Calculated properties

r2SCAN on HSE06 geometries predicts that a Ge(Al)-Li(Al) pair in aluminum nitride (charge 0, spin 1/2, about Cs symmetry, nucleus: N with 4 Al at 1.89 to 1.91 Å, 2.88 Å from the atom with the most spin, mean of 2 alike) (remark: in a test radical the isotropic part was over 25% off the all-electron value) has a ¹⁴N Fermi contact hyperfine constant of 4.32 MHz and a ¹⁴N dipolar HFCC A_dip (A∥ = A_iso + 2A_dip) of 2.69 MHz.